DFT results

Calculations on CaC2-type LaC₂ with r2SCAN (remark: doubtful: it includes the strain energy of another functional's geometry) yield a ΔHf of -0.41 eV/atom. In experiments on it, the formation enthalpy is -0.246 eV/atom (298 K).